First-principles data

[DFT-r2SCAN] •N≡Si2Ga dangling bond with an added F, near the interface of Si3N4 on polar-face Al0.25Ga0.75N, amorphous Si3N4 on Al0.25Ga0.75N(0001) (metal polarity), interface 1, 1.1 Å into the Si3N4 (remark: one site in one model; the site was built around H, so may be tight; a lower structure may be missing; the passivant doesn't stay bonded at the defect; the defect moves or rebonds away from this site; not checked against measurements): EB for F relative to F_i 4.7 Å into a-Si3N4 (EF at Al0.25Ga0.75N midgap, EB > 0 bound) = -1.81 eV, F binding energy (positive if bound) relative to interstitial F 4.7 Å into amorphous Si3N4, Fermi level at the CBM of Al0.25Ga0.75N = -2.34 eV
[DFT-HSE06] nitrogen vacancy with an added fluorine atom near the interface of Si3N4 deposited on the polar faces of GaN, amorphous Si3N4 on GaN(000-1) (N face), interface no. 2, 1.4 Å from the interface into the Si3N4 (remark: one site in one model; not checked against measurements): F passivation (binding) energy vs. interstitial F at 4.7 Å depth in amorphous Si3N4, EF − EV = 0 in GaN, positive if bound = 5.18 eV, EB for F relative to F_i 4.7 Å into a-Si3N4 (EF at GaN midgap, EB > 0 bound) = 1.97 eV, F binding energy (positive if bound) relative to interstitial F 4.7 Å into amorphous Si3N4, Fermi level at the CBM of GaN = 0.61 eV